Computed values

rev-vdW-DF2 predicts that Co/Si-terminated CoSi2(110) with adsorbed CHCN has a shortest bond from adsorbate C to surface Si of 1.94 Å, a shortest bond from adsorbate C to surface Co of 2.15 Å, a shortest bond from adsorbate N to surface Si of 1.88 Å, a shortest bond from adsorbate N to surface Co of 2.09 Å, a C-H bond length within the adsorbate of 1.09 Å and a C-C bond length within the adsorbate of 1.36 Å.